Calculated properties

| Compound | Method | Sc-Br distance (reacting bond in the first reactant) [Å] | Sc-Br Mayer bond order (reacting bond in the first reactant) | Hirshfeld charge on the Sc in the first reactant [e] | H-O distance (reacting bond in the second reactant) [Å] | H-O Mayer bond order (reacting bond in the second reactant) |
|---|---|---|---|---|---|---|
| protonolysis reaction Sc(CH3O)2Br(g) + CH3OH(g) → Sc(CH3O)3(g) + HBr(g) | ωB97X-D3(BJ) | 2.49 | 0.92 | 0.76 | 0.96 | 0.98 |